First-principles data

(110)-oriented LiGaO2 surface (#123), 4.2 Å film; MACE-MPA-0 (machine-learned potential); surface energy 0.24 J m⁻²
(010)-oriented HfWO4 surface (#65), 10.4 Å film; DFT-PBEsol; surface energy 1.04 J m⁻²
(110)-oriented β-Sn surface, 10.5 Å film; DFT-PBEsol (remark: doubtful: it includes the strain energy of another functional's geometry); surface energy 0.62 J m⁻²; vs experimental value: Sn (I41/amd): mean surface energy = 0.673 J/m² (at melting point, in vacuum, zero creep)
WCr2P3 (P-6m2), (11-20) surface, 9.3 Å film; DFT-PBEsol (remark: doubtful); surface energy 2.76 J m⁻²
(11-20)-oriented MnCo surface (#187), 4.9 Å film; WC (remark: doubtful: it includes the strain energy of another functional's geometry); surface energy 4.01 J m⁻²
(110)-oriented Zn2SiO4 surface (#122), 12.4 Å film; rigid-ion Morse (force field); surface energy 1.41 J m⁻²
(100)-oriented tetragonal Pt2Si surface, 9.8 Å film; PET-OMat-S (machine-learned potential); surface energy 1.45 J m⁻²
(010)-oriented Ti2CoCu surface (#11), 4.5 Å film; DFT (LDA); surface energy 2.48 J m⁻²
chalcopyrite CuInSe2 (I-42d), (110) surface, 8.2 Å film; DFT (LDA) (remark: doubtful: it includes the strain energy of another functional's geometry); surface energy 0.51 J m⁻²
(110)-oriented HfCo2Si surface (#123), 5.9 Å film; DFT-PBE (remark: doubtful: it includes the strain energy of another functional's geometry); surface energy 1.50 J m⁻²
(001)-oriented YNbO4 surface (#13), 10.5 Å film; DFT-PBEsol; surface energy 1.02 J m⁻²
(100)-oriented Sr2HfSnO6 surface (#87), 11.3 Å film; DFT (LDA); surface energy 1.44 J m⁻²
(100)-oriented LaNi2P2 surface (#139), 4.0 Å film; r2SCAN+rVV10 (remark: doubtful: it includes the strain energy of another functional's geometry); surface energy 1.56 J m⁻²
Mg2CdZnS4 (P3m1), (11-20) surface, 10.1 Å film; SevenNet-0+D3(BJ) (machine-learned potential); surface energy 0.71 J m⁻²
(001)-oriented Co surface (#225), 13.9 Å film; EAM (force field); surface energy 2.47 J m⁻²; vs experimental value: Co (Fm-3m): mean surface energy = 1.95 J/m² (solid-vapour, near melting point)
(110)-oriented LaNi2SiGe surface (#107), 4.1 Å film; DFT (r2SCAN) (remark: doubtful: it includes the strain energy of another functional's geometry); surface energy 1.42 J m⁻²